breakdown of CF₃C(O)₂CC(CF₃)O already adsorbed on rhodium (211) into CC(CF₃)O* and CF₃C(O)O* by rev-vdW-DF2 => C-C distance in the transition state (breaking bond) 2.05 Å, magnitude of the transition state's imaginary frequency (rigid slab) 402 cm-1, net Bader charge on the adsorbate in the transition state -1.43 e, zero-point correction to the forward barrier -0.04 eV
breakdown of CH₂C(O)CHCHCHCHCH already adsorbed on molybdenum (110) into CH₂C(O)CHCHCH* and C₂H₂* by rev-vdW-DF2 => C-C distance in the transition state (breaking bond) 1.87 Å, magnitude of the transition state's imaginary frequency (rigid slab) 293 cm-1, net Bader charge on the adsorbate in the transition state -2.74 e, zero-point correction to the forward barrier -0.08 eV
decomposition of adsorbed CH₂C(C)O to adsorbed CH₂CO and adsorbed atomic carbon on the Ru(101̄5) surface by rev-vdW-DF2 => C-C distance in the transition state (breaking bond) 2.34 Å, magnitude of the transition state's imaginary frequency (rigid slab) 266 cm-1, net Bader charge on the adsorbate in the transition state -1.04 e, zero-point correction to the forward barrier -0.09 eV
breakdown of CH₂C(CH)O already adsorbed on copper (111) into CHCO* and CH₂* by rev-vdW-DF2 => C-C distance in the transition state (breaking bond) 2.24 Å, magnitude of the transition state's imaginary frequency (rigid slab) 343 cm-1, net Bader charge on the adsorbate in the transition state -0.89 e, zero-point correction to the forward barrier -0.11 eV